First-principles data

compound	symmetry	system	expt.	method	result
tetragonal scheelite BiVO4	I41/a	-1.5% biaxial strain in the (110) plane	unstrained BiVO4 (phase not stated): refractive index 2.45 (at 670 nm, mean index)	PBEsol	lowest q = 0 optical phonon frequency ν$_{opt}$ (minus sign if imaginary) 73.46 cm^-1; one-third of the trace of the high-frequency dielectric tensor 7.324; n$_{∞}$ (orientational average) 2.706
Bi$_{3}$SbS$_{3}$Te$_{3}$	No. 6	-	-	r2SCAN+D3(BJ)	conduction-band effective mass 0.20 m0
TaNb$_{3}$Mo$_{3}$Pt	No. 47	-	-	LDA	computed band-gap energy 0.0 eV
Hf2SiN4	P-3m1	-	-	TPSS	computed band-gap energy 0.0 eV
L12 Ni$_{3}$Si	-	-	-	r2SCAN+rVV10	electronic density of states near the Fermi level (within about 0.2 eV) 0.542 states/eV per atom; mean carrier speed at the Fermi energy 1.592 10⁵ m/s; unscreened plasma energy averaged over polarisation directions 1.987 eV; orientationally averaged ρλ figure of merit 22.56 10⁻¹⁶ Ω m²
Sc$_{2}$ZrInN	No. 123	-	-	r2SCAN+rVV10	volume 18 Å³/atom
CsAgTe	No. 194	-	-	PBEsol	directionally averaged hole effective mass (harmonic mean) 0.130 m0; Hill shear modulus 14.92 GPa; Hill-averaged Young's modulus 37.80 GPa; elastic constant C$_{11}$ 65.75 GPa; elastic constant C$_{12}$ 30.81 GPa
Ba4BiTeSBr	I-4m2	-	-	r2SCAN+SOC	conduction-band effective mass 0.37 m0